Simulation summary

monoclinic Li3Ag3Au5 (space group Cm, no. 8)
functional: PET-OMAD-S (machine-learned potential)
compression modulus: 100 GPa

rhombohedral Sr2ScRuO6 (space group R-3, no. 148), F_O defect, substituted fraction x = 1/18
functional: r2SCAN meta-GGA
remark: not the ground state
maximum local spin moment: 1.635 μB

rhombohedral Hf2InN (space group R-3m, no. 166), P_N defect, substituted fraction x = 1/7
functional: DFT-LDA
remark: doubtful: it includes the strain energy of another functional's geometry
substitution energy: 3.2 eV

monoclinic Cs3KNiO4 (space group Cm, no. 8)
functional: HSE06 hybrid DFT
calculated VBM–CBM gap: 1.5 eV